DFT results

diamond cubic Si [Fd-3m], Te on Si's site next to interstitial Cl, charge +1, C1 but nearly Cs symmetry, atom: the defect's Cl, with 1 Si and 1 Te as neighbours
functional: r2SCAN meta-GGA
remark: may depend on the cell's size and k-points
maximum eigenvalue of the atom's 3×3 on-site Hessian block (all other atoms frozen): 21.8 eV/Å²
on-site IFC (intermediate axis, other atoms fixed): 2.62 eV/Å²
on-site force constant along the softest direction (all other atoms fixed): 0.40 eV/Å²